Computed values

| crystal | symmetry | system | functional | remark | result |
|---|---|---|---|---|---|
| Ta<sub>2</sub>WC<sub>3</sub> | C2/m, monoclinic | -1% biaxial strain in the (001) plane | PET-OMAD-S (machine-learned potential) | - | strain energy 3.527 meV per atom; mean in-plane stress (negative in compression) -5.279 GPa |
| GePH6F | - | sheet | PW91 | doubtful | EA 2.14 eV |
| B<sub>2</sub>NP | P-6m2, hexagonal | - | rVV10 | - | formation energy per atom 0.09 eV/atom |
| Ag<sub>2</sub>BiGaO<sub>4</sub> | P-3m1, trigonal | - | GGA-PBEsol | - | directionally averaged hole effective mass (harmonic mean) 1.628 m_e; shear modulus (VRH average) 25.16 GPa; aggregate Young's modulus Y (VRH) 70.12 GPa; elastic stiffness coefficient c<sub>11</sub> 122.8 GPa; elastic stiffness coefficient c<sub>12</sub> 71.33 GPa |